{"formula": "NiCl on Al/Ni-terminated NiAl(110) with 12.8 preadsorbed H atoms/nm²", "case": "in-plane cell area 0.94 nm²", "xc": "rev-vdW-DF2", "shortest bond from adsorbate Ni to surface Al [Å]": 2.40, "shortest bond from adsorbate Ni to surface Ni [Å]": 2.40, "shortest bond from adsorbate Cl to surface Al [Å]": 2.48, "Ni-Cl bond length within the adsorbate [Å]": 2.22}